[r2SCAN meta-GGA] GaYS2 (R-3m, #166): calculated Eg (direct) = 2.23 eV
[HSE06 hybrid DFT] Be3ZnSe4 (I-42m, #121): calculated Eg (direct) = 3.54 eV, calculated Eg^SOC = 3.39 eV